{"formula": "Cd-doped AlSb (F-43m, 6.25% of Al sites substituted, 1.1×10²¹ cm⁻³)", "case": "periodically repeated neutral impurity, at the pure host's r2SCAN+rVV10 lattice constants, SOC not included", "xc": "r2SCAN", "remark": "not checked against measurements", "VBM energy of the doped crystal relative to the pristine VBM, after alignment at the host cores [eV]": 0.164, "fraction of spectral weight preserved at the valence band edge [%]": 90, "fraction of the valence band edge state on cadmium [%]": 3.5, "doping-induced conduction band edge shift (aligned at the host cores) [eV]": 0.095, "CBM spectral weight [%]": 97, "CBM weight on Cd [%]": 2.3}
{"formula": "N₂O(ads) → NO(ads) + N(ads) on acetylacetonate-covered Mo(110) (2.3 ligands/nm²)", "case": "1.75 nm² cell, acac: acetylacetonate", "xc": "optB88-vdW//rev-vdW-DF2", "remark": "the same calculation in rev-vdW-DF2 missed its lab check on clean surfaces' barriers; the layer has a lower arrangement that the search missed; the barrier may be too high, as the path starts above the reactants' lowest state; the layer rearranges into a higher form than its reference, and a lower one may exist", "reverse Ea relative to isolated adsorbed products [eV]": 2.68, "apparent activation barrier, referenced to the gas-phase reactant [eV]": -2.02}
{"formula": "Al(111) with no preadsorbed species", "case": "band of the antisymmetric N-C stretch of CH3 bonded to N (one mode per cell) at the reacting site after the step SiMe3(NMe2) → SiMe3* + NMe2*, simulation cell of 1.1 nm²", "xc": "PBEsol", "remark": "not checked against measurements; the product may have lower forms", "infrared intensity per cell for polarization perpendicular to the surface [km/mol]": 0.0}
{"formula": "chlorinated α-Al2O3(0001), with 5.1 terminal Cl and 5.1 bridging OH per nm²", "case": "reaction O-H* + WF6 → O-WF5* + HF (first ligand exchange), 1.37 nm² cell", "xc": "RPBE//r²SCAN+rVV10", "remark": "not checked against measurements; other bonds change too", "final-state energy with the by-product desorbed, referenced to the isolated reactants [eV]": 2.66, "relative energy of the adsorbed product state before desorption (separated reactants = 0) [eV]": 2.67, "desorption energy E_des of the gaseous product [eV]": -0.01}
{"formula": "aqueous [AsO₃(C₆H₅O₂)]²⁻ + 2 H⁺ + 2 e⁻ → [AsO(C₆H₄O₂)(OH)]²⁻ + H₂O", "case": "ligand, in any protonation state: catecholate", "xc": "LC-ωPBE-D3(BJ)/SMD//B3LYP-D4 with no outer waters", "remark": "the same calculation in ωB97M-V/SMD missed its lab check; the method's mean absolute error on like measurements is 0.44 V", "standard-state reduction potential referenced to SHE [V]": 0.17}
{"formula": "amorphous In-Ga-Zn oxide (In:Ga:Zn = 5:1:3)", "case": "Zn atom (bonded to 4 O; 3.13 Å from the defect) at interstitial H (charge -1; as a hydroxyl; nearest metals Zn at 2.4 Å, Zn at 2.5 Å, In at 2.7 Å, In at 3.0 Å and Zn at 3.1 Å)", "xc": "LAK on r²SCAN geometries", "remark": "such values missed their lab check; a learned potential made the glass; it may ionize in a larger cell; metals trap two of the electrons, and in HSE06 such forms are almost never as stable as charge +1", "⁶⁷Zn quadrupolar coupling constant C_Q [MHz]": 20.2}
{"formula": "hydrogenated amorphous silicon carbide (SiC:H) with 42% H (modelled as Si40C44H60)", "case": "one CH4 molecule, at one cell's bottleneck, in a ring of 9 Si and 9 C atoms, centred 1.29 Å from the nearest atom of the undisturbed glass, closest contact H to H 1.69 Å", "xc": "transition-state theory on r²SCAN+rVV10", "remark": "not checked against measurements; the glass is a bond-switching model; uncertain by an order of magnitude or more; a real film may be far more permeable", "log10 of that cell's dilute-gas permeability in mol/(m s Pa) at 25 °C": -63.0, "log10 of that cell's dilute-gas permeability in mol/(m s Pa) at 200 °C": -45.5, "log10 of that cell's dilute-gas permeability in mol/(m s Pa) at 400 °C": -36.6}
{"formula": "Si (silicon)", "sg": "Fd3̄m, No. 227", "case": "Ar interstitial at the 90° Shockley partial dislocation, Burgers vector 1/6⟨112⟩, line along ⟨110⟩, glide plane (111), core structure: glide set, with the single-period reconstruction, one defect per 15.4 Å of line", "xc": "r2SCAN", "shortest bond length of Ar at the dislocation core in the 0 charge state [Å]": 2.73, "Loewdin partial charge of the argon atom at the dislocation core, for overall defect charge 0 [e]": 0.23, "distance of the lowest-energy site from the dislocation core centre, charge state 0 [Å]": 1.2, "ΔV/V (Voronoi) of its most favorable site in the clean core (q = 0) [%]": 1.8}
{"formula": "a-In–Ga–Zn–O with cation ratio In:Ga:Zn = 1:4:1", "case": "In atom (bonded to 6 O; 3.24 Å from the defect) at an O vacancy (charge +2; the missing O was bonded to 1 In and 2 Ga; nearest metals In at 1.8 Å, Ga at 2.2 Å, Ga at 2.5 Å, In at 3.2 Å and Ga at 3.5 Å)", "xc": "r2SCAN", "remark": "not checked against measurements; a learned potential made the glass; includes a lasting rearrangement of the glass; without the cell's charged background, about 0.2 eV higher per unit of positive charge; with the core hole its sign may differ", "ΔEB(In 1s, initial state) with respect to the pristine-film In average [eV]": -0.01, "change in the atom's initial-state In 1s binding energy on introducing the defect [eV]": 0.20}
{"formula": "N vacancy near the interface of Al₀.₅Ga₀.₅N strained in-plane to the GaN(0001) lattice", "case": "1.5 Å into Al₀.₅Ga₀.₅N from interface 2, N-face (0001̄) GaN against Al₀.₅Ga₀.₅N, site bonded to 2 Al + 2 Ga", "xc": "HISS", "remark": "one site in one model; the same calculation in HSE06 missed its lab check", "energy of the +3/+1 transition level relative to the valence-band edge of GaN [eV]": 0.84, "energy of the +1/0 transition level relative to the valence-band edge of GaN [eV]": 3.67, "energy of the 0/-1 transition level relative to the valence-band edge of GaN [eV]": 3.94}
{"formula": "polar o-phase (Pca21) ZrO₂ (011) film with 8 layers of metal ions and vacuum on both sides", "case": "polar axis: c, adsorbed H₂O: 3 per face, cell area: 38 Å²", "xc": "r²SCAN+rVV10", "remark": "this method missed its lab check; includes the effect of the field from its faces' net charge; the bare film is only metastable", "mean H₂O uptake energy per molecule, relative to the adsorbate-free film (negative if downhill) [eV]": -1.494}
{"formula": "Ge(111) whose top-layer Ge atoms each carry one H", "case": "etch step I2(g) → I (on its neighbour I) + I (on the site's own Ge), with the surface's Ge-I parted (the first reaction of I2 near the Ge-Ge back bond of (*Ge)GeI3; once the site has reacted with 2 HI), cell area 1.25 nm²", "xc": "r²SCAN+rVV10", "ZPVE correction to the activation barrier from the adsorbed state [eV]": -0.02, "ΔZPE of the transition state relative to the separated reactants [eV]": -0.02, "change in zero-point energy on adsorption, before reaction [eV]": 0, "ΔZPE of reaction (separated reactants → product) [eV]": 0.00}
{"formula": "gas-phase dissociative ionization e⁻ + NbCl4(SMe) → NbCl4 + SMe⁺ (rearranged) + 2 e⁻", "xc": "r²SCAN-D4//ωB97X-D3(BJ)", "remark": "not checked against measurements", "thermodynamic threshold energy at 0 K [eV]": 10.19}
{"formula": "rhombohedral bismuth telluride", "case": "In(Bi) defect", "xc": "r²SCAN+rVV10 with HSE06 band edges", "remark": "spin-orbit coupling matters here, and is left out; a charge may not be stable; this method missed its lab check", "(0/1-) level relative to the valence band maximum [eV]": 0.81, "(0/1-) level's depth below the conduction band minimum [eV]": 0.04}
{"formula": "surface obtained by adsorbing 10.9 HF per nm² on the bare (001) face of anatase TiO₂", "case": "reaction HF(g) → HF(surface, split or whole), cell area 1.28 nm²", "xc": "HSE06//r²SCAN+rVV10", "remark": "not checked against measurements; a rebuilt layer, which a real surface needn't reach; the starting surface has a lower form", "mean ΔE_rxn from zero up to this coverage [eV]": -1.28, "average reaction energy from 7.0 per nm² to this coverage [eV]": -0.93}
{"formula": "O vacancy with added N near the interface of monoclinic HfO₂(001) on amorphous SiO₂", "case": "1.5 Å from interface 1 in m-HfO₂", "xc": "HSE06", "remark": "one site in one model; not checked against measurements", "binding energy Eb referenced to an isolated N atom, positive for a bound state, with the defect charge unchanged at 0 [eV]": 6.47, "binding energy Eb referenced to an isolated N atom, positive for a bound state, with the defect charge unchanged at -1 [eV]": 9.70, "binding energy (positive if bound) relative to a free N atom (Fermi level at the CBM of monoclinic HfO2) [eV]": 9.70}
{"formula": "a free-standing (110) film of 6 cation layers cut from tetragonal (P42/nmc) HfO2", "case": "indexed on a 3.6 × 3.6 × 5.2 Å cell, with 2 NH3 taken up on each face per 26 Å² cell", "xc": "r²SCAN+rVV10", "remark": "not checked against measurements; it may have no barrier to the lower form; only metastable", "average bond length of 4-fold coordinated surface O [Å]": 2.20, "mean Bader charge qB of μ_4-O at the surface [e]": -1.34, "average M–OH bond length for surface OH coordinated to 2 cations [Å]": 2.29, "average q_Bader of surface OH bound to 2 cations [e]": -0.72}
{"formula": "TiN(001)–monoclinic ZrO₂(010)–TiN(001) sandwich structure", "case": "Zr atom (bonded to 4 O at 2.02 to 2.17 Å and 1 N at 2.22 Å; 2.0 Å from the defect's centre; 2.3 Å into the monoclinic ZrO2(010) from the electrode's outer plane) at an O vacancy (2.0 Å into the monoclinic ZrO2(010) from the electrode's outer plane) in a stack", "xc": "PBEsol ΔSCF on r²SCAN geometries", "remark": "atoms' shifts narrowly missed their lab check; one small model of the interface; the stack has a lower, rebuilt form; the stack's own moments are left out; a final state screened by an electron from the metal, up to 1 eV under the poorly screened one; the oxide's binding energies are probably too high", "shift in Zr 3d core-electron binding energy (CEBE) on going from ZrF₄ gas (vacuum-level zero) to the solid (Fermi-level zero) [eV]": -9.86}
{"formula": "thermal ALD of NiAl on Al/Ni-terminated NiAl(110) from Ni(tmeda)Cl2, then Al(CH3CH(CH2)CH3)3", "case": "doses: 10 Pa for 2 s then 100 Pa for 10 s, with 5 s purges, tmeda: tetramethylethylenediamine", "xc": "a mean-field microkinetic model on rev-vdW-DF2 (worse than guessing on published processes)", "remark": "this model missed its lab check; the model has no sink for the precursor's carbon, so any that stays limits growth; the cycles deposit an excess of the co-reactant's metal, off the film's composition, with solid AlN favoured; the co-reactant alone keeps depositing its own metal", "net Al GPC at 400 °C [atoms/nm²]": 250, "net Ni GPC at 400 °C [atoms/nm²]": 0.23}
{"formula": "amorphous Ga-Zn oxide (Ga:Zn = 1:2)", "case": "O atom (bonded to 4 Zn; 2.91 Å from the defect) at an O vacancy holding two H (charge 0; as two H on metals; the missing O was bonded to 4 Zn; nearest metals Zn at 1.6 Å, Zn at 1.8 Å, Zn at 2.3 Å, Zn at 2.6 Å and Zn at 3.4 Å)", "xc": "r2SCAN", "remark": "such values missed their lab check; a learned potential made the glass", "¹⁷O C_Q [MHz]": 1.80, "ηQ": 0.65}
{"formula": "GaN(0001) surface with 3/4 ML OH and 1/4 ML H₂O atop Ga, after substitution of Br for 2.9 OH per nm²", "case": "reaction OH(surface) + HBr(g) → Br(surface) + H2O(g), cell area 1.05 nm²", "xc": "RPBE//r²SCAN+rVV10", "remark": "not checked against measurements; a rebuilt layer, which a real surface needn't reach; the polar slab has an unscreened field; the starting surface has a lower form", "mean ΔE_rxn from zero up to this coverage [eV]": -0.65, "average reaction energy from 1.0 per nm² to this coverage [eV]": -0.73}
{"formula": "β-Si₃N₄(0001) with 6.0 × 10¹⁴ F/cm² and 6.0 × 10¹⁴ NH/cm²", "case": "etch step (*N)SiF3 + COF2(g) → *N(COF) + SiF4(g) (COF2 breaking the last Si-N back bond; once the site has reacted with 2 HF), in-plane cell area of 1.50 nm²", "xc": "transition-state theory on r²SCAN+rVV10", "remark": "this method missed its lab check on barriers", "log10 reaction rate (s⁻¹ per free site, from gas, 1 Torr, 25 °C)": -36.0, "log10 reaction rate (s⁻¹ per free site, from gas, 1 Torr, 250 °C)": -20.5, "log10 reaction rate (s⁻¹ per free site, from gas, 1 Torr, 600 °C)": -12.0, "log10 of the elementary-step rate constant in s⁻¹ from the adsorbed state at T = 25 °C": -31.6, "log10 of the elementary-step rate constant in s⁻¹ from the adsorbed state at T = 250 °C": -13.5, "log10 of the elementary-step rate constant in s⁻¹ from the adsorbed state at T = 600 °C": -3.8}
{"formula": "gallium dangling bond back-bonded to three N atoms with an Cl atom added, near the interface of SiO₂ on the polar faces of Al₀.₂₅Ga₀.₇₅N", "case": "Al₀.₂₅Ga₀.₇₅N side of interface 1 with SiO₂ (Al₀.₂₅Ga₀.₇₅N(0001), metal polarity), distance 0.6 Å", "xc": "TASK", "remark": "one site in one model; one charge is only metastable; a lower structure may be missing; the passivant also bonds to other atoms; the passivant doesn't stay bonded at the defect; the defect moves or rebonds away from this site; a nearby site is lower; a lower state of another sort isn't counted; the same calculation in HSE06 missed its lab check", "energy of the 0/-1 transition level relative to the valence-band edge of Al₀.₂₅Ga₀.₇₅N [eV]": 3.86, "energy of the 0/-2 transition level relative to the valence-band edge of Al₀.₂₅Ga₀.₇₅N [eV]": 3.76}
{"formula": "the reaction Mo(N(CH3)2)4* → Mo(CH3NCH2)(N(CH3)2)3* + H* on Si-terminated tetragonal MoSi2(112) precovered with 4.8 I per nm²", "case": "1.65 nm² cell", "xc": "optB88-vdW//rev-vdW-DF2", "remark": "the same calculation in rev-vdW-DF2 missed its lab check on clean surfaces' barriers; includes a transfer of charge that depends on the cell, and is probably overstated; the layer rearranges into a higher form than its reference, and a lower one may exist", "activation energy from the adsorbed reactant [eV]": 1.28}